{"formula": "native oxide of tungsten, modeled as amorphous WO₃ with 4.1 OH per nm²", "case": "reaction HfI4 → HfI3* + I*, A = 1.46 nm² per cell", "xc": "optB88-vdW//r²SCAN+rVV10", "remark": "r2SCAN+rVV10 missed its lab check on barriers; from a constrained structure, not a true saddle; one patch of a glass that a learned potential made", "activation barrier (from the adsorbed state) [eV]": 0.26, "transition-state energy (relative to the separated reactants) [eV]": -1.09}
{"formula": "otherwise hydrogen-covered silicon (110) surface", "case": "reaction SnH3* → SnH* + H2(g) (elimination from an adsorbed fragment; the group's H leaves with one of its own H atoms) at two bonded surface atoms (Si-SnH3 and Si-H), A = 1.25 nm² per surface cell", "xc": "ωB97M-V//r²SCAN+rVV10", "remark": "not checked against measurements; a higher saddle may lie on the way; the surface rearranged as it relaxed", "activation barrier [eV]": 1.59, "reverse barrier (from the adsorbed products) [eV]": 1.04}
{"formula": "clean (111) surface of germanium in its 2×2 adatom reconstruction", "case": "reaction B2H6(g) → BH3* + BH3(g) (dissociative adsorption; one BH3 stays on the Ge rest atom) at an adatom and the nearest rest atom (bare Ge and bare Ge), A = 1.66 nm² per surface cell", "xc": "HSE06-D3(BJ)//r²SCAN+rVV10", "remark": "r2SCAN+rVV10 missed its lab check on barriers; the products lie above the transition state; the saddle covers only part of the step", "activation barrier (from the adsorbed state) [eV]": 0.35, "transition-state energy (relative to the separated reactants) [eV]": -0.02, "overall barrier (largest rise from any state to a later one, desorption included) [eV]": 1.25}
{"formula": "GaN(0001) slab in which three of every four top gallium atoms carry OH and the fourth carries H₂O", "case": "reaction OH* + aniline → NHPh* + H2O, A = 1.05 nm² per cell", "xc": "ωB97M-V//r²SCAN+rVV10", "remark": "r2SCAN+rVV10 missed its lab check on barriers; other bonds change too; the polar slab has an unscreened field; the slab has a lower form", "activation barrier (from the adsorbed state) [eV]": 1.27, "transition-state energy (relative to the separated reactants) [eV]": 0.54}
{"formula": "clean Si(001)-2×1 with a single Sn atom immediately beneath the site", "case": "reaction BH3(g) → BH2* + H* (dissociative adsorption) at the two atoms of one dimer (bare Si and bare Si), A = 2.36 nm² per surface cell", "xc": "r²SCAN+rVV10", "remark": "this method missed its lab check on barriers", "activation barrier (from the adsorbed state) [eV]": 0.07, "transition-state energy (relative to the separated reactants) [eV]": -2.09, "reverse barrier [eV]": 0.04}
{"formula": "Cl-covered Si(001)-2×1, with one C atom just under the site", "case": "reaction H2(g) + Cl* → H* + HCl(g) (exchange with a surface group; the two bonds swap partners) at a surface Si atom, 2.36 nm² cell", "xc": "rev-vdW-DF2//r²SCAN+rVV10", "remark": "not checked against measurements", "activation barrier (from the adsorbed state) [eV]": 1.87, "transition-state energy (relative to the separated reactants) [eV]": 1.83, "reverse barrier (from the adsorbed products) [eV]": 1.26}
{"formula": "hydrogen-passivated Si₀.₅Ge₀.₅(100)-2×1 surface with a single H bonded to every dimer atom", "case": "etch step (*GeH)(*Si)2SiH + HF(g) → (*Si)2SiHF + *GeH2 (HF breaking the Si-Ge dimer bond), scission of the 2.46 Å bond at the Si center initially coordinated by one H (1.49 Å), two Si (2.35, 2.36 Å) and one Ge (2.46 Å), 1.22 nm² cell", "xc": "HSE06-D3(BJ)//r²SCAN+rVV10 with a ωB97M-V cluster correction", "remark": "r2SCAN+rVV10 missed its lab check on barriers; one random arrangement of the alloy", "activation barrier (from the adsorbed state) [eV]": 1.51, "transition-state energy (relative to the separated reactants) [eV]": 1.37, "reverse barrier [eV]": 2.56}
{"formula": "amorphous HfO₂ film surface with an areal OH density of 6.7/nm²", "case": "reaction O-H* + BuCCH → O-(BuCCH·H)* (BuCCH = 1-hexyne), A = 1.19 nm² per cell", "xc": "optB88-vdW//r²SCAN+rVV10", "remark": "r2SCAN+rVV10 missed its lab check on barriers; a lower path may exist; one patch of a glass that a learned potential made", "activation barrier (from the adsorbed state) [eV]": 1.64, "transition-state energy (relative to the separated reactants) [eV]": 0.56}